DFT results

Task: estimate the r²SCAN result for BaLa2ZnO5 in I4/mcm.
Answer: mass density 6.74 g/cm³, energy above the convex hull of competing phases -18 meV atom⁻¹ and cohesive energy (E_coh) 5.91 eV/atom

Q: What does r²SCAN give for the (312) surface of CoSn2 in #140?
A: The surface energy γ is 0.79 J m⁻².